Crystal  Case  Method  Remark  Result
Si(100)-(2×1) with Cl-saturated dimers (1 Cl on each dimer Si)  one impact of a neutral 50 eV Ar atom, incident along the normal, aimed at a point 0.1 Å from the highest atom, which is Cl, on a line that passes 0.10 Å from Cl 1.9 Å above the top and 0.67 Å from Si at the top, slab at 0 K  RPBE on r2SCAN geometries  not checked against measurements; one trajectory, not a mean  lasting energy change (of the relaxed slab and whatever left it, at rest, over the untouched slab and the free projectile) 9.10 eV
a-InGaZnO4 at a low density of 5.53 g/cm³  Zn atom (bonded to 4 O at 1.92 to 1.98 Å), defect-free, quenched sample 4  r²SCAN  such values missed their lab check; a learned potential made the glass  quadrupole coupling C_Q of ⁶⁷Zn 16.4 MHz; field-gradient asymmetry η 0.75
(001)-(2×1) surface of Si, clean away from the reaction site  reaction H* + H* → H2(g) (recombinative desorption) at neighbouring atoms of two dimers in one row (Si-H and Ge-H), 2.36 nm² cell  rev-vdW-DF2//r2SCAN+rVV10  r2SCAN+rVV10 missed its lab check on barriers; the reference surface relaxed to a lower form  activation barrier 1.64 eV; reverse barrier (from the adsorbed products) 0.71 eV
aqueous conversion of [B(O2)(OH)3]²⁻ (tetrahedral, singlet, ligand bound by 1 O) to [BO2(HO2)]²⁻ (trigonal planar, singlet, ligand bound by 1 O, protonated at O)  balanced by liquid water; ligand, in any protonation state: peroxide  ωB97M-V/SMD//B3LYP-D4 with no outer waters  not checked against measurements  standard Gibbs energy change at 25 °C 8.2 kJ/mol
interstitial H in a stack of amorphous HfO2 between TaN(001) electrodes with 4.8 extra O per nm²  1.8 Å from the electrode's outer plane at interface 1, 8.0×10¹³ per cm²  LAK  one site in one model; only its sign was checked against measurements  shift of the electron barrier (positive if the effective work function rises) 0.06 eV
amorphous indium gallium zinc oxide with an atomic ratio of In:Ga:Zn = 2:1:3  metal with the most spin at an O vacancy (charge +1)  HSE06 on r2SCAN geometries  not checked against measurements; a learned potential made the glass; this method's Ga and In couplings were 30 to 70% too small in two measured radicals; the isotropic part lacks core polarization; such forms are almost never the stable ones; some sites may ionize in a larger cell  isotropic ⁶⁹Ga hyperfine coupling (mean over 6 sites where that is Ga) 1312 MHz; isotropic ⁶⁹Ga hyperfine coupling (lowest of 6 sites where that is Ga) 838 MHz; isotropic ⁶⁹Ga hyperfine coupling (highest of 6 sites where that is Ga) 2040 MHz; scatter (1σ) of the isotropic ⁶⁹Ga hyperfine coupling (over 6 sites where that is Ga) 452 MHz
clean (10-10) face of GaN  reaction Zn(C2H5)2(g) → ZnC2H5* + C2H5* (dissociative adsorption; ZnC2H5 goes to the N atom and C2H5 to the Ga atom) at two bonded surface atoms (bare Ga and bare N), 1.32 nm² cell  r2SCAN+rVV10  this method missed its lab check on barriers; no saddle was found  activation barrier (from the start of the path) 0.00 eV
amorphous GaZnO_x (Ga/Zn = 1/1)  Ga atom (with a share of the trapped electrons; neighbours O at 1.87, 1.90 and 1.94 Å; nearest metal Ga at 2.38 Å; 2.24 Å from the defect) at interstitial H (charge -1; as a hydroxyl; nearest metals Ga at 2.2 Å, Ga at 2.4 Å, Zn at 2.4 Å, Zn at 2.6 Å and Zn at 2.7 Å)  r²SCAN  not checked against measurements; a learned potential made the glass; metals trap two of the electrons, and in HSE06 such forms are almost never as stable as charge +1; includes a lasting rearrangement of the glass; without the cell's charged background, about 0.2 eV higher per unit of positive charge; with the core hole its sign may differ  initial-state Ga 1s binding-energy shift (relative to its element's mean in the defect-free film) 0.14 eV; initial-state Ga 1s binding-energy shift (relative to the same atom without the defect) 0.35 eV
Si(nPr)Cl3 adsorbed on amorphous SiO2 with 4.1 OH per nm²  coverage 0.69 per nm², intact  r2SCAN+rVV10  this method missed its lab check; one small patch, and a learned potential made the glass; the surface is metastable, as it has a lower form  adsorption energy (negative if bound) -0.83 eV
the reaction Al(CH3)2(Cp)* → Al(CH3)(Cp)* + CH3* on Al-terminated γ-TiAl(110)  -  rev-vdW-DF2  this method puts whole depositions too far uphill  reaction energy (each species adsorbed separately) -0.07 eV
half-reaction [SnCl3(H2O)3]⁺(aq) + 2 e⁻ → [SnCl3]⁻(aq) + 3 H2O  -  PBE0-D3(BJ)/SMD//B3LYP-D4 with 12 explicit outer waters  the method's mean absolute error on like measurements is 0.19 V  standard reduction potential vs SHE 0.24 V
orthorhombic Hf0.5Zr0.5O2 (Pbcn, nonpolar) doped with 6.25 cation% Y and 3.12 anion% F  stress-free, one quasi-random Hf15Zr15Y2O62F2 cell  r²SCAN  not checked against measurements  shortest edge of the pseudocubic cell 4.979 Å; middle edge of the pseudocubic cell 5.241 Å; longest edge of the pseudocubic cell 5.732 Å